First-principles data

At the r²SCAN+rVV10 level, a shorted capacitor of tetragonal (P4mm) PbTiO3 (001) between Ni-ended NiAl(001) electrodes (16 cation planes thick, ending in TiO2 below and PbO above, CsCl-type NiAl strained to fit the film, abrupt single-domain model, polarized toward the top interface, planes counted from the interface that the polarization points away from) (remark: not checked against measurements) shows a polar cation–anion offset (out of plane, cation plane no. 7) of 0.31 angstrom, a polar cation–anion offset (out of plane, cation plane no. 8) of 0.42 angstrom, a polar cation–anion offset (out of plane, cation plane no. 9) of 0.31 angstrom, a polar cation–anion offset (out of plane, cation plane no. 10) of 0.42 angstrom, a polar cation–anion offset (out of plane, cation plane no. 11) of 0.31 angstrom and a polar cation–anion offset (out of plane, cation plane no. 12) of 0.42 angstrom.
According to r²SCAN+rVV10, (0001)-oriented wurtzite Ga0.67Sc0.33N between short-circuited nitrogen-terminated VN(111) electrodes (8 cation layers, cation-ordered alloy with the minority species in zigzag chains, rocksalt-structured VN strained into lattice match with the film, sharp-interface monodomain model, layers indexed from the interface at the tail of P) (remark: not checked against measurements; an electrode reconstructed) has a polar cation–anion offset (out of plane, cation plane no. 7) of 0.56 angstrom and a polar cation–anion offset (out of plane, cation plane no. 8) of 0.62 angstrom.